Simulation summary

According to r²SCAN, L10 PdFe has a cell volume per atom of 13.7 Å³/atom.
At the PBE level, an ultrathin sheet of GaIn$_2$Sb$_3$S$_9$ shows a hole eff. mass (directional harmonic avg.) of 0.532 m_e.
According to PBE, tetragonal MnSe (I$\bar{4}$m2) ((110) biaxial strain, ε = -3.6%) has a highest zone-center phonon frequency of the computed cell of 224.2 cm⁻¹, a maximum site-projected spin moment of 4.086 μB, an energy relative to the unstrained structure of 7.996 meV/atom and an average in-plane stress (tensile positive) of -1.472 GPa.
According to revTPSS, cubic TiSi$_3$Ge$_4$ (P$\bar{4}$3m) has a hole eff. mass (directional harmonic avg.) of 7.180 m_e.
At the PBEsol level, elpasolite Rb2KGaF6 (Fm-3m) (remark: doubtful) shows a mean nearest-neighbour distance of 2.223 Å and a Ga-site bond length averaged over the 6 nearest neighbours of 1.927 Å.
At the GW (G0W0@PBE) level, trigonal GeSi$_3$ (P3m1) shows a calculated E$_g$ of 0.88 eV.
According to PBE+D2, orthorhombic AlInN$_2$ (Pmn2$_1$) (remark: doubtful) has a mean high-frequency relative permittivity of 6.120 and a static refractive index n(0) averaged over directions of 2.474.
At the AM05 level, cubic AlInO$_3$ (Pm$\bar{3}$m) (in the unit cell of LaAlO$_3$) shows a DOS near E$_F$ (about ±0.2 eV) of 0.282 states/eV per atom.